First-principles data

Formula	Symmetry	Method	Remark	Magnetic moment per atom [μ_B/atom]
silicon diphosphide	Pnma, #62	HSE06	-	0.00
thallium silver sulfide TlAg4S3	P4/mmm, #123	r2SCAN	-	0.00
HgGa2Si2Se2	R-3m, #166	r2SCAN+rVV10	-	0.00
Ti2O3F2	C2/c, #15	r2SCAN	-	0.00
TaNbSiTe4	P2_1/c, #14	r2SCAN+rVV10	-	0.00
Li3AuZnAlAs3	C222_1, #20	HSE06	-	0.00
cesium lutetium gallium oxide Cs2LuGaO4	P1, #1	r2SCAN	-	0.00
ZnTaMo3O8	P21	r2SCAN+U	the magnetic order is undecided	0.00
BaPtP2O7	Pnna, #52	r2SCAN+rVV10	-	0.00
Nb3Tc4Ga2 intermetallic	I4/mmm, #139	r2SCAN	the magnetic order is undecided	0.12
Cu3SiH	Pm-3m, #221	PBEsol	-	0.00
Ruddlesden–Popper Ba3Zr2O7	-	HSE06	-	0.00